Relaxed structures from a DFT study of the gas-phase abstraction YCl3 + SiCl3 → YCl2 + SiCl4

They can include metastable forms and fragments. Learned potentials proposed many of the starting structures.

The products' complex (6 Cl, 1 Si and 1 Y atoms, doublet), relaxed in ωB97X-D3(BJ):
8
pbc="F F F"
Y -0.445 1.275 0.558
Cl -1.889 2.817 -0.651
Cl 1.442 -2.994 -1.661
Cl 0.763 2.447 2.315
Cl -0.384 -0.261 -1.82
Si 0.295 -1.755 -0.484
Cl 1.712 -0.561 0.537
Cl -1.495 -0.968 1.206
